Calculated properties

crystal & symmetry & case & method & remark & result \\
\hline
ZnNi2Br6 & P-31m & on the lattice of CdNi2Br6 & SCAN & doubtful & directionally averaged hole effective mass (harmonic mean) 1.120 m_e \\
SnMgO2 & P21/m & on the lattice of SnCdO2 & r2SCAN & - & directionally averaged hole effective mass (harmonic mean) 1.227 m_e \\
CuMgP & P4/nmm, tetragonal & - & BEEF-vdW & doubtful: the gap is so narrow that the bands may be inverted & directionally averaged hole effective mass (harmonic mean) 0.127 m_e \\
C3H3BrN2S3 & P21/m & - & r2SCAN+D3(BJ) & - & directionally averaged hole effective mass (harmonic mean) 2.567 m_e \\
CdPbSe$_{2}$ & P3m1, trigonal & - & LDA & - & directionally averaged hole effective mass (harmonic mean) 0.930 m_e \\
P$_{2}$Pb$_{3}$Se$_{6}$ & P$\bar{3}$, trigonal & uniaxial strain ∥ [1$\bar{1}$00]: +2%, transverse dimensions constant & r2SCAN & - & directionally averaged hole effective mass (harmonic mean) 0.321 m_e; strain-induced change in total energy 1.735 meV/atom; uniaxial stress (tension positive) 1.014 GPa \\
LaO$_{12}$Sb$_{2}$Sn$_{2}$Y & P31m, trigonal & (0001) in-plane biaxial strain of +0.75% & PBEsol & - & directionally averaged hole effective mass (harmonic mean) 3.040 m_e; strain-induced change in total energy 1.188 meV/atom; average in-plane stress (σ$_{xx}$ + σ$_{yy}$)/2 (tensile > 0) 2.013 GPa \\
Li$_{2}$Na$_{2}$P$_{2}$Sr & R$\bar{3}$m, rhombohedral & - & LDA & - & directionally averaged hole effective mass (harmonic mean) 0.414 m_e \\
GeMn$_{2}$Se$_{4}$ & I$\bar{4}$2m, tetragonal & uniaxial strain ε = -1.6% along [001] & r2SCAN & doubtful: it relaxed to a cell whose proportions differ from the given one's by over 8% & directionally averaged hole effective mass (harmonic mean) 1.814 m_e; largest on-site spin moment 4.354 μB; orbital magnetic moment of the most magnetic element 0.007 μB; strain-induced change in total energy 0.340 meV/atom; uniaxial stress (tension positive) -0.260 GPa \\
palmierite-type strontium orthovanadate & - & +2% biaxial strain in (10$\bar{1}$0), no Poisson relaxation & PBEsol & doubtful & directionally averaged hole effective mass (harmonic mean) 2.077 m_e \\
GeMg$_{2}$P$_{4}$Sn & I$\bar{4}$, tetragonal & - & GLLB-SC & - & directionally averaged hole effective mass (harmonic mean) 0.397 m_e \\
AuBr$_{6}$Ta & R$\bar{3}$, rhombohedral & at 2 GPa & mTASK & doubtful & directionally averaged hole effective mass (harmonic mean) 0.685 m_e \\
tetragonal CHN & - & at 4 GPa & r2SCAN+D4 & doubtful & directionally averaged hole effective mass (harmonic mean) 1.901 m_e \\
GeMg$_{2}$O$_{6}$Si & C2/m, monoclinic & - & PBEsol & doubtful & directionally averaged hole effective mass (harmonic mean) 2.018 m_e \\
CaMgRb$_{2}$Sb$_{2}$ & P$\bar{4}$m2, tetragonal & uniaxial strain ε = +0.5% along [001] & PBEsol & doubtful & directionally averaged hole effective mass (harmonic mean) 0.811 m_e \\
Al$_{2}$In$_{3}$P$_{3}$Sb$_{2}$ & Imm2, orthorhombic & uniaxial strain ε = +1% along [100] & r2SCAN & - & directionally averaged hole effective mass (harmonic mean) 0.199 m_e; strain-induced change in total energy 0.736 meV/atom; uniaxial stress (tension positive) 0.884 GPa \\
F$_{6}$NNbO$_{2}$ & C2/m, monoclinic & - & r2SCAN+D3(BJ) & doubtful & directionally averaged hole effective mass (harmonic mean) 6.764 m_e \\
F$_{6}$LiPbRb & P312, trigonal & lattice fixed to that of RbLiGeF$_{6}$ & HSE06 & doubtful & directionally averaged hole effective mass (harmonic mean) 4.541 m_e \\
AgLuO$_{2}$ & P6$_{3}$/mmc, hexagonal & shear strain of +2.25% between the [0001] and [1$\bar{1}$00] directions & PBEsol & doubtful & directionally averaged hole effective mass (harmonic mean) 1.256 m_e \\
AsO$_{6}$PbSb & P312, trigonal & - & LMBJ & - & directionally averaged hole effective mass (harmonic mean) 0.710 m_e \\
As$_{4}$N$_{6}$O & Pnnm, orthorhombic & - & PBEsol & doubtful & directionally averaged hole effective mass (harmonic mean) 3.801 m_e \\
Mg$_{7}$PbS$_{6}$Se$_{2}$ & P3m1, trigonal & - & HLE16 & doubtful & directionally averaged hole effective mass (harmonic mean) 6.673 m_e \\
Hf$_{3}$S$_{5}$Se & Cm, monoclinic & - & PBEsol & - & directionally averaged hole effective mass (harmonic mean) 0.298 m_e \\
O$_{8}$PbSrW$_{2}$ & I$\bar{4}$, tetragonal & - & TPSS & - & directionally averaged hole effective mass (harmonic mean) 2.273 m_e \\
calcium hexafluoroplumbate & R$\bar{3}$, rhombohedral & - & PBEsol & doubtful & directionally averaged hole effective mass (harmonic mean) 8.411 m_e \\
InAl5P6 & C222 & -2.25% biaxial strain in the (001) plane, other dimensions held & r2SCAN & - & directionally averaged hole effective mass (harmonic mean) 0.377 m_e; average in-plane stress (σ$_{xx}$ + σ$_{yy}$)/2 (tensile > 0) -4.838 GPa \\
F$_{6}$NiSn$_{2}$ & P$\bar{3}$, trigonal & FM ordering & r2SCAN+rVV10 & - & directionally averaged hole effective mass (harmonic mean) 2.972 m_e; largest on-site spin moment 1.748 μB \\
SrCaHf2O6 & P4/mmm & - & r2SCAN & doubtful & directionally averaged hole effective mass (harmonic mean) 1.257 m_e \\
ilmenite-type magnesium metagermanate & - & - & r2SCAN+rVV10 & - & directionally averaged hole effective mass (harmonic mean) 1.922 m_e \\
ilmenite-type zinc metastannate & R$\bar{3}$, rhombohedral & uniaxial strain ε = +1% along [0001] & PBEsol & - & directionally averaged hole effective mass (harmonic mean) 2.432 m_e; strain-induced change in total energy 0.508 meV/atom; uniaxial stress (tension positive) 1.669 GPa \\
KAu2P & I-42d & -1.5% biaxial strain in the (001) plane & PBEsol & - & directionally averaged hole effective mass (harmonic mean) 0.149 m_e; strain-induced change in total energy 1.249 meV/atom; average in-plane stress (σ$_{xx}$ + σ$_{yy}$)/2 (tensile > 0) -0.442 GPa \\
Pb$_{3}$Se$_{4}$Zn & R$\bar{3}$m, rhombohedral & - & r2SCAN & - & directionally averaged hole effective mass (harmonic mean) 0.161 m_e \\